formula & symmetry & case & method & result \\
\hline
Cd2S5TeZn4 & P3 & (0001) plane strained biaxially by -4.5%, remaining dimensions unchanged & r²SCAN & average nearest-neighbor distance 2.330 Å; min. Cd–1NN distance 2.462 Å; longest Cd–neighbour distance in the first coordination sphere 2.733 Å \\
BaHfS4Sr & P2_1/m & - & MS1 & hole effective mass m_h* harmonically averaged over directions 1.490 mₑ \\